Crystal	Symmetry	System	Theory	Remark	Result	measured
w-BN	-	+1% biaxial strain in the (11-20) plane, other dimensions held	PBEsol+D3(BJ)	-	computed band gap 5.0 eV	unstrained BN (hexagonal, P63/mmc): band gap = 5.95 eV
ThNF	R-3m	-	r2SCAN	without LO-TO splitting	highest zone-center phonon frequency 560 cm-1	-